Computed values

With r2SCAN, harmonic, we obtain for ZnRh₂O₄ spinel (element: O) a one-dimensional root-mean-square displacement of oxygen at 298 K from r2SCAN of 0.068 Å.